First-principles data

amorphous Sb39Se61 by r2SCAN+rVV10 (remark: a learned potential made the glass) -> dens. 5.224 g cm⁻³, Young modulus 19.0 GPa, mean coordination number 2.62, mean bond length 2.648 Å, formation energy -0.184 eV per atom
amorphous Sb14Ge11Te50S25 by r2SCAN+rVV10 (remark: a learned potential made the glass) -> dens. 4.921 g cm⁻³, Young modulus 19.3 GPa, mean coordination number 2.47, mean bond length 2.619 Å, formation energy -0.0496 eV per atom
melt-quenched amorphous Hf-Al-La-O-N (cation ratio Hf:Al:La = 76:18:6, N/(N+O) = 0.24) by r2SCAN (remark: a learned potential made the glass) -> static relative permittivity 20.0
amorphous Ta52Ba19Ti17Zr12 oxide by r2SCAN (remark: a learned potential made the glass) -> static relative permittivity 18.6
melt-quenched amorphous niobium tantalum oxide (Ta/(Nb+Ta) = 0.33) by r2SCAN with HSE06's shift (remark: a learned potential made the glass) -> theoretical Tauc bandgap Eg 4.18 eV
amorphous Zr46La21Si17Ba16 oxide by r2SCAN+rVV10 (remark: a learned potential made the glass) -> dens. 5.066 g cm⁻³, Young modulus 79.6 GPa, cation coordination number (mean) 6.16, mean bond length 2.296 Å, formation energy -3.52 eV per atom
amorphous Zn61In29Si10 oxide by r2SCAN (remark: a learned potential made the glass) -> static relative permittivity 13.1
melt-quenched amorphous Si0.682C0.165N0.153:H (15 at.% H, 2.523 g/cm3) by r2SCAN+rVV10 (remark: a learned potential made the glass) -> Young modulus 157 GPa, mean bond length 2.045 Å, formation energy -0.0834 eV per atom, p 1.9 GPa
amorphous Si82Y18 oxide by a learned potential -> dens. 2.675 g cm⁻³, number density 67.36 atoms/nm³, mean coordination number (CN) of cations 4.369
amorphous Si31Te37Se32 by r2SCAN with HSE06's shift (remark: a learned potential made the glass) -> refractive index n at λ = 1550 nm 2.485
melt-quenched amorphous Al0.5Si0.38La0.12Ox by a learned potential -> dens. 3.102 g cm⁻³, number density 74.03 atoms/nm³, mean coordination number (CN) of cations 4.531
melt-quenched amorphous Ti0.48Nb0.36Ta0.16Ox by r2SCAN (remark: a learned potential made the glass) -> static relative permittivity 24.7
amorphous Ge22Sb12Se66 by r2SCAN+rVV10 (remark: a learned potential made the glass) -> dens. 4.458 g cm⁻³, Young modulus 15.2 GPa, mean coordination number 2.58, mean bond length 2.450 Å, formation energy -0.203 eV per atom
melt-quenched amorphous tantalum pentoxide by r2SCAN with HSE06's shift (remark: a learned potential made the glass) -> theoretical Tauc bandgap Eg 4.64 eV, refractive index n at λ = 633 nm 2.158
melt-quenched amorphous Nb0.63Si0.24La0.13Ox by r2SCAN with HSE06's shift (remark: a learned potential made the glass) -> theoretical Tauc bandgap Eg 4.28 eV, refractive index n at λ = 633 nm 1.967
melt-quenched amorphous In0.35Sn0.35Si0.3Ox by r2SCAN+rVV10 (remark: a learned potential made the glass) -> dens. 5.494 g cm⁻³, Young modulus 103 GPa, cation coordination number (mean) 5.27, mean bond length 2.003 Å, formation energy -2.12 eV per atom